Simulation summary

| compound | case | method | remark | result |
|---|---|---|---|---|
| CCHCHCHCCH2CH2CHO on Rh(111) | - | RPBE//rev-vdW-DF2 | the same calculation in rev-vdW-DF2 missed its lab check; some starts fell apart, so it may be short-lived | formation energy taking CH4(g), H2O(g) and H2(g) as reference states 10.55 eV |
| substitutional fluorine impurity (F_O) in low-density (5.24 g cm⁻³) amorphous InGaZnO4 | at an O site with original bond lengths of 1.80 and 1.87 Å (Ga–O) and 1.95 Å (Zn–O), E_F at the CBM, relative to ½F2 and ½O2 | DD-PBE0 | a learned potential made the glass; not checked against measurements; one site in one model; the ion has left its site, so it's more like an interstitial near a neutral vacancy | energy of formation for charge state -1 -0.09 eV |